Task: estimate the DFT (r2SCAN) result for Nb at the Zr position in orthorhombic Bi2 Mg1 Ni2 Zr1 in No. 43 (1 in 4).
Answer: substitution energy E_sub 1.80 eV

Q: What does vdW-DF-cx give for Pb at the Si position in A15 trimolybdenum silicide in No. 223 (1 in 8) (remark: doubtful: it includes the strain energy of another functional's geometry)?
A: The substitution energy E_sub is 3.51 eV.

Q: What does HSE06+D3(BJ) give for Cu at the Ag position in orthorhombic Ag1 S2 in No. 69 (1 in 10) (remark: doubtful: it includes the strain energy of another functional's geometry)?
A: The substitution energy E_sub is -0.24 eV.

Task: estimate the DFT (r2SCAN) result for Fe at the Cu position in orthorhombic Cu1 Sb1 Te1 in No. 62 (1 in 8).
Answer: substitution energy E_sub 0.69 eV